Simulation summary

When the In0.625Ga0.375As0.6875Sb0.3125/Ga0.0625Al0.9375Sb heterojunction, pseudomorphic on InAs(001) is calculated with HSE06 + SOC, the VBO (first layer relative to the second layer) is 0.057 eV and the calculated band gap Eg of the second layer is 1.387 eV.